At the HSE06 level, the (010) surface plane of niobium vanadium selenide Nb2VSe4 [C2/m, no. 12] (slab thickness = 8.6 Å) (remark: not the ground state) shows a work function of 4.62 eV.

According to PBEsol, the (100) surface plane of Pd-Sn compound Pd5Sn [C2/m, no. 12] (slab thickness = 16.5 Å) has a work function of 4.70 eV.

According to PBEsol, a (11-20)-oriented slab of Cs-Rb-Bi compound Cs3Rb3Bi2 (slab thickness of about 10 Å) (remark: doubtful) has a work function of 2.42 eV.

According to PBEsol, a (001)-oriented slab of Ni-Au compound NiAu (approx. thickness 14 Å, Cu instead of the outermost Au) has a work function of 4.46 eV.